Compound & Symmetry & Case & Method & Remark & Surface energy [J/m²] \\
\hline
BaHgGeTe4 & Ama2 & (311) surface & r2SCAN & - & 0.3 \\
Ga4Cu2Te7 & No. 5 & (22-3) face & r2SCAN+rVV10 & - & 0.5 \\
HgPt2Se3 & P-3m1 & (0001) surface & r2SCAN+rVV10 & - & 0.5 \\
Pb2NiTeO6 & C2/m & (-111) surface & r2SCAN & - & 0.7 \\
SnHfS3 & No. 62 & (103) face & r2SCAN+rVV10 & - & 0.3 \\
Nb2Hf2Ba3KO12 & No. 115 & (210) face & r2SCAN+rVV10 & - & 1.6 \\
antiperovskite Sr3GeO & No. 62 & (010) face & r2SCAN+rVV10 & may be polar & 1.0 \\
Ru3V & No. 221 & (221) face & PBEsol & - & 2.9 \\